Simulation summary

| Crystal | Space group | System | Method | Cutoff frequency for 50% of the phonon heat transport in 100 nm grains [cm^-1] | Cutoff frequency for 90% of the phonon heat transport in 100 nm grains [cm^-1] |
|---|---|---|---|---|---|
| ordered Cd0.5Zn0.5SiP2 | I-4, tetragonal | at 600 K | r²SCAN | 60 | 193 |
| (VO)2P2O7 | Pbcn, orthorhombic | at 300 K | r²SCAN+U | 82 | 269 |
| Mg2Cd3Se5 | I-4m2 | at 300 K | r²SCAN+rVV10 | 43 | 105 |
| FeOSe | P21/c | at 300 K | r²SCAN | 61 | 156 |
| ZnMnSi2O6 | C2/c, monoclinic | at 600 K | r²SCAN+U | 87 | 681 |
| kappa-Ga2O3 | Pna21, orthorhombic | at 300 K | r²SCAN | 67 | 257 |
| MgFeF5 | P21/c, monoclinic | at 300 K | r²SCAN+U | 69 | 305 |
| Ba2LaAg5S6 | C2/m, monoclinic | at 300 K | r²SCAN | 39 | 131 |
| CaMg2CrN4 | Pmn21, orthorhombic | at 600 K | r²SCAN | 90 | 288 |
| 6H-perovskite Ba3MgSb2O9 | - | at 600 K | r²SCAN | 62 | 310 |
| ordered Mg0.25Cd0.25Zn0.5Te | I-42m, tetragonal | at 300 K | r²SCAN+rVV10 | 38 | 91 |
| Sr3Te2S | P-3m1, trigonal | at 300 K | r²SCAN+rVV10 | 62 | 114 |
| MnGaIrO6 | C2/c, monoclinic | at 600 K | r²SCAN+U | 81 | 241 |
| raspite (PbWO4) | P21/c | at 600 K | r²SCAN | 42 | 596 |
| Cu2ZnF8 | P21/c, monoclinic | at 300 K | r²SCAN | 50 | 170 |
| CdGa4As4Se | R3m, rhombohedral | at 600 K | r²SCAN | 76 | 142 |
| monoclinic Bi4Ti3O12 | - | at 300 K | r²SCAN | 59 | 446 |
| NdFe3(BO3)4 | R32, rhombohedral | at 300 K | r²SCAN+U | 94 | 236 |
| K2Na4Be2O5 | P42/mnm, tetragonal | at 600 K | r²SCAN | 65 | 202 |
| 3R-ZrCl2 | - | at 300 K | r²SCAN+rVV10 | 104 | 156 |
| SrV2O5 | Pmmn, orthorhombic | at 600 K | r²SCAN+U | 89 | 539 |
| Cs2Ba2US6 | C2/m | at 300 K | r²SCAN+rVV10 | 44 | 120 |
| Y3AgGeS7 | P63, hexagonal | at 600 K | r²SCAN | 48 | 103 |
| K6Pb2O5 | P-1, triclinic | at 300 K | r²SCAN | 31 | 136 |
| Na2Li3FeO4 | Pnnm, orthorhombic | at 300 K | r²SCAN+U | 73 | 209 |
| AgInSnSe4 | I-4, tetragonal | at 600 K | r²SCAN+rVV10 | 27 | 56 |
| Ca3GeO | Pnma | at 600 K | r²SCAN | 115 | 308 |
| SrZn2O3 | Immm, orthorhombic | at 300 K | r²SCAN | 93 | 295 |
| Tm2OS2 | P21/c, monoclinic | at 300 K | r²SCAN | 55 | 161 |
| Zn3GaRhO6 | R3m | at 600 K | r²SCAN | 110 | 223 |
| Ag2BeSnS4 | I-42m, tetragonal | at 300 K | r²SCAN | 67 | 247 |
| MgZn2O3 | Imm2, orthorhombic | at 600 K | r²SCAN | 95 | 218 |